First-principles data

Q: What does r2SCAN give for SrN<sub>2</sub> (No. 139) (remark: without LO-TO splitting)?
A: The ω<sub>max</sub>(Γ) is 1583 cm⁻¹.

Q: What does PET-OMat-S (machine-learned potential) give for LaSbAl<sub>2</sub>O<sub>6</sub> (No. 146) (remark: without LO-TO splitting)?
A: The ω<sub>max</sub>(Γ) is 744 cm⁻¹.

Q: What does PBE give for Hf<sub>2</sub>CN (No. 123) (remark: without LO-TO splitting)?
A: The ω<sub>max</sub>(Γ) is 538 cm⁻¹.

Task: estimate the MACE-MPA-0 (machine-learned potential) result for VNb2TaO8 (Pm) (remark: without LO-TO splitting).
Answer: ω<sub>max</sub>(Γ) 699 cm⁻¹